DFT results

## Re_W in freestanding 1L WSe2 (2H phase, biaxial strain ε = +4%)
rev-vdW-DF2 results
remark: depends on the cell's size; not checked against measurements
zero-charge defect formation energy, elemental metal reservoirs hcp Re and bcc W: 1.33 eV

## an adatom of Ru on free-standing monolayer 2H-MoS2
r²SCAN+rVV10 results
remark: not checked against measurements
formation energy of the neutral defect relative to hcp Ru: 3.82 eV